Calculated properties

We ran SevenNet-0+D3(BJ) (machine-learned potential) on cubic lanthanum orthoniobate (space group F-43m, cubic) and found that its heat of formation is -2.79 eV per atom. When orthorhombic strontium disulfide (space group Immm, orthorhombic) is calculated with GGA-PBEsol, the mean atomic volume is 25.5 Å³ per atom. We ran GGA-PBEsol on tetragonal Al₂Cu₂NiRhTa₂ (space group P-4m2, tetragonal) and found that its electronic DOS in a window of about ±0.2 eV centered on the Fermi energy is 0.346 states/eV per atom, its modulus of rigidity (Hill average) is 51.73 GPa, its VRH-averaged elastic modulus E is 142.9 GPa, its C11 is 301.1 GPa, its C12 is 109.5 GPa and its C13 is 187.7 GPa. When ZrAgGe2 (space group P4/nmm) is calculated with MACE-MPA-0 (machine-learned potential), the modulus of rigidity (Hill average) is 68.63 GPa, the VRH-averaged elastic modulus E is 174.0 GPa, the C11 is 202.3 GPa, the C12 is 110.9 GPa, the C13 is 84.77 GPa and the C33 is 167.9 GPa. We ran M06-HF on cubic AsAuBa₂ (space group Fm-3m, cubic) and found that its calculated band gap is 4.85 eV. We ran optB88-vdW on tetragonal C₄HfZr₃ (space group I4/mmm, tetragonal) and found that its electronic DOS in a window of about ±0.2 eV centered on the Fermi energy is 0.141 states/eV per atom. When orthorhombic Ta₃V₂ (space group Fmmm, orthorhombic) is calculated with HSE12, the electronic DOS in a window of about ±0.4 eV centered on the Fermi energy is 1.092 states/eV per atom. When GaPSSe3 (space group P1) (on the lattice of GaAsSSe3) is calculated with r²SCAN (remark: without LO-TO splitting), the ω_max(Γ) is 498 cm-1. We ran GGA-PBEsol on orthorhombic Ga₂Rh₂Y (space group Fmmm, orthorhombic) and found that its mean atomic volume is 17.3 Å³ per atom. When rhombohedral Cd₂Hg₂Se₅Zn (space group R3m, rhombohedral) is calculated with GGA-PBEsol, the mean atomic volume is 27.2 Å³ per atom. We ran GGA-PBEsol on tetragonal BiCuOTe (space group P4/nmm, tetragonal) (uniaxial [100] strain of +1.5%, laterally clamped) and found that its minimum optical phonon frequency ω_min at the Γ point (imaginary modes negative) is 41.87 cm-1. When tetragonal Lu₃Ni₂O₆ (space group I4/mmm, tetragonal) is calculated with vdW-DF-cx, the electronic DOS in a window of about ±0.4 eV centered on the Fermi energy is 0.257 states/eV per atom.